gas-phase dissociative ionization e⁻ + Mo(O)EtCl → MoOCl⁺ + C2H5 + 2 e⁻
functional: r2SCAN-D4//ωB97X-D3(BJ)
remark: not checked against measurements; a ground state's spin is unsure
thermochemical threshold energy at 0 K: 10.77 eV

gas-phase dissociative electron attachment e⁻ + Ti(OMe)3(SMe) → Ti(OMe)2(SMe) + OCH3⁻
functional: B2GP-PLYP-D3(BJ)//ωB97X-D3(BJ)
remark: not checked against measurements
thermochemical threshold energy at 0 K: 2.77 eV

the gas-phase dissociative electron attachment e⁻ + HfCl3(OiPr) → HfCl3⁻ + OiPr
functional: r2SCAN-D4//ωB97X-D3(BJ)
remark: not checked against measurements
thermochemical threshold energy at 0 K: 4.20 eV

the gas-phase dissociative electron attachment e⁻ + InH3 → InH2⁻ + H
functional: CCSD(T)//ωB97X-D3(BJ)
remark: not checked against measurements
thermochemical threshold energy at 0 K: 1.63 eV

the gas-phase dissociative ionization e⁻ + SeO2F2 → SeO2F + F⁺ + 2 e⁻
functional: CCSD(T)//ωB97X-D3(BJ)
remark: not checked against measurements
thermochemical threshold energy at 0 K: 20.83 eV

gas-phase dissociative ionization e⁻ + AcOMe → CH3OCO + CH3⁺ + 2 e⁻, parent molecule: methyl acetate
functional: B2GP-PLYP-D3(BJ)//ωB97X-D3(BJ)
remark: this method's mean absolute error is over its lab check's limit
thermochemical threshold energy at 0 K: 13.70 eV

the gas-phase dissociative ionization e⁻ + InMe2(O2CH) → InMe(O2CH)⁺ + CH3 + 2 e⁻
functional: B2GP-PLYP-D3(BJ)//ωB97X-D3(BJ)
remark: not checked against measurements
thermochemical threshold energy at 0 K: 9.47 eV

e + MoOCl$_4$ → Cl + MoOCl$_3$+ + 2e (dissociative ionization, gas phase)
functional: r2SCAN-D4//ωB97X-D3(BJ)
remark: not checked against measurements
thermochemical threshold energy at 0 K: 10.76 eV